Crystal	Case	Theory	Remark	Isotropic HFCC (14N) of the atom with the largest spin population, charge state +4 [MHz]
an O vacancy with added N near the interface of amorphous SiO2 on amorphous InGaZnO4	0.3 Å into the amorphous SiO2 from interface 1	DFT-HSE06	one site in one model; the defect moves or rebonds away from this site; its depth differs with its charge; this method missed its lab check	46.7